hybrid DFT (HSE06) run on La24MnTi7O48 (Cm) (remark: the magnetic order is undecided) finished: largest atom-resolved magnetic moment = 3.96 Bohr magnetons, magnetization = 0.01 T